Q: What does PBE0@PBE give for a (0 0 1)-oriented surface of rutile stannic oxide (t$_{film}$ = 6.4 Å)?
A: The computed minimum vertical band gap is 3.167 eV.
In the lab, bulk SnO2 (P42/mnm) shows a band gap of 3.6 eV (bulk).

Q: What does GGA-PBEsol give for a (1 0 0)-oriented surface of Co$_6$Pd (C2/m) (t$_{film}$ = 7.8 Å)?
A: The WF is 4.50 eV.

Q: What does r²SCAN give for Cl$_{\mathrm{S}}$ (site 5 of 8) in Ti$_2$WMoS$_8$ (P3m1) (site fraction 1/24) (remark: doubtful)?
A: The density of states N(E) averaged over approximately E$_F$ ± 0.4 eV is 0.184 states/eV per atom.

Task: estimate the HSE result for a (11$\bar{2}$0)-oriented surface of beta-sodium disulfide (P6$_3$/mmc) (t$_{film}$ = 4.5 Å).
Answer: ionization potential 4.36 eV

Task: estimate the GGA-PBEsol result for neutral Ge$_{\mathrm{Si}}$ in MoGeSi (I4mm) (supercell size: 27 atoms, reference: pure elements).
Answer: formation energy E$_f$ 0.53 eV

Q: What does GGA-PBE give for MnAu$_2$ (I4/mmm)?
A: The density of states N(E) averaged over approximately E$_F$ ± 0.2 eV is 0.313 states/eV per atom, the ⟨v$_F$⟩ is 8.067 10⁵ m/s, the spin polarization P close to the Fermi level is -2.32 % and the largest on-site spin moment is 3.783 μ_B.
Measurements on MnAu2 (I4/mmm) find an ordered moment of 3 μB (CaC2 type, for Mn).

Q: What does AM05 give for AuIn$_4$ (C2/m)?
A: The computed VBM–CBM gap is 0.00 eV.

Task: estimate the PET-OMat-S (machine-learned potential) result for RuCoNiAl$_6$ (P3m1).
Answer: E$_{form}$ -0.35 eV atom⁻¹

Q: What does HSE06@PBE give for Ga$_2$AlAs$_3$ (P2$_1$)?
A: The computed largest gap near E$_F$ is 1.679 eV and the computed occupied-unoccupied gap is 1.679 eV.

Task: estimate the GGA-PBE result for Si$_{\mathrm{N}}$ in calcium nitride chloride (R$\bar{3}$m) (site fraction 1/7).
Answer: total spin moment per cell 1 μ_B and largest on-site spin moment 0.621 μ_B

Task: estimate the r2SCAN+rVV10 result for a (1 1 0)-oriented surface of zinc-blende aluminium phosphide (F$\bar{4}$3m) (t$_{film}$ = 9.7 Å).
Answer: ionization potential 5.97 eV

Task: estimate the GGA-PBEsol result for the (010) surface of Ga3AlPAs3 (Cm) (6.0 Å film).
Answer: computed VBM–CBM gap 0.20 eV

Q: What does r²SCAN give for Nb$_2$W$_5$ (C2/m)?
A: The density of states N(E) averaged over approximately E$_F$ ± 0.2 eV is 0.400 states/eV per atom.

Q: What does PET-OMat-S (machine-learned potential) give for ordered WGe$_{0.5}$Si$_{1.5}$ (Amm2)?
A: The lowest optical-branch frequency at the BZ center (negative for an imaginary mode) is 137.0 1/cm.

Q: What does PBE+D3(BJ) give for a (11$\bar{2}$0)-oriented surface of InAlPAs (P3m1) (t$_{film}$ = 4.1 Å)?
A: The ionization potential is 5.65 eV.

Task: estimate the GGA-PBEsol result for a (1 1 0)-oriented surface of chalcopyrite MgSnAs$_2$ (t$_{film}$ = 4.3 Å).
Answer: ionization potential 5.45 eV

Task: estimate the HSE06@PBE result for the (110) surface of Rb2SiF6 (Fm-3m) (12.2 Å film).
Answer: ionization potential 9.87 eV

Q: What does GGA-PBEsol give for a (1 1 0)-oriented surface of TaVC$_2$ (P4/mmm) (t$_{film}$ = 4.4 Å) (remark: doubtful: it includes the strain energy of another functional's geometry)?
A: The surface energy γ is 1.96 J m-2.

Task: estimate the r²SCAN result for the (010) surface of VGeSn (Fdd2) (9.0 Å film) (remark: doubtful: it includes the strain energy of another functional's geometry).
Answer: surface energy γ 0.82 J m-2

Q: What does GGA-PBEsol give for Li$_5$In$_4$ (P$\bar{3}$m1)?
A: The density of states N(E) averaged over approximately E$_F$ ± 0.2 eV is 0.165 states/eV per atom.

Task: estimate the MACE-MPA-0 (machine-learned potential) result for a neutral O vacancy (next to 1 Sc and 3 Zn) in InScZnO4 (R3m) (28-atom cell, from the pure elements).
Answer: formation energy E$_f$ 5.00 eV

Q: What does GGA-PBE give for ordered Sn$_{0.5}$Si$_{0.5}$ (Pmma)?
A: The density of states N(E) averaged over approximately E$_F$ ± 0.2 eV is 0.149 states/eV per atom.

Q: What does GGA-PBEsol give for Hf$_4$CN (Cmmm)?
A: The a-axis length is 7.522 Å, the cell length b is 7.540 Å, the lattice parameter c is 3.273 Å, the ρ$_{calc}$ is 13.24 g cm⁻³, the average nearest-neighbour interatomic distance is 2.231 Å and the shortest interatomic distance is 2.226 Å.

Task: estimate the HSE result for In$_5$GaPSb$_2$As$_3$ (Cm) (remark: doubtful: the step to a band edge, which was taken from another method's bands, may not hold here).
Answer: computed VBM–CBM gap 0.00 eV

Task: estimate the PET-OMAD-S (machine-learned potential) result for TiSiC$_2$ (P6$_3$mc).
Answer: elastic modulus C$_{44}$ 49.78 GPa, Poisson's ratio (Voigt–Reuss–Hill average) 0.309, polycrystalline P-wave velocity 8.926 km/s, transverse acoustic velocity v$_T$ in polycrystalline form 4.692 km/s and Debye temperature from elastic wave velocities 689.5 K

Task: estimate the GGA-PBEsol result for Pb substituting for Sn in Sr2HfSnO6 (C2/m) (1 in 4).
Answer: a-axis length 9.963 Å, cell length b 5.761 Å, lattice parameter c 5.791 Å, average of the 6 shortest interatomic distances from the doping site 2.140 Å and atomic volume change ΔΩ/Ω$_0$ 1.246 %

Task: estimate the GGA-PBEsol result for TeSe$_7$ (Pm$\bar{3}$m).
Answer: bulk modulus B 78 GPa

Q: What does r²SCAN give for CrGe2Se2S (Immm)?
A: The net magnetic moment μ is 0.67 μB/atom.

Task: estimate the GGA-PBE result for a (0 1 0)-oriented surface of CoPtNi (Imm2) (t$_{film}$ = 8.9 Å) (remark: doubtful: it includes the strain energy of another functional's geometry).
Answer: surface energy γ 2.18 J m-2

Task: estimate the r2SCAN+SOC result for Si substituting for Ge in LaCu2Ge2 (I4/mmm) (25% Si).
Answer: density of states N(E) averaged over approximately E$_F$ ± 0.4 eV 0.271 states/eV per atom

Q: What does r²SCAN give for WGe (P2$_1$3)?
A: The a-axis length is 4.971 Å.

Q: What does GGA-PBE give for ordered PdSi$_{0.25}$Ge$_{0.75}$ (Pm) (remark: doubtful: it includes the strain energy of another functional's geometry)?
A: The E$_{form}$ is -0.46 eV atom⁻¹.